DFT results

Compound, Space group, Theory, Bulk modulus [GPa]
WMn, No. 221, r2SCAN, 205
Nb11MoSb4, No. 115, r2SCAN, 186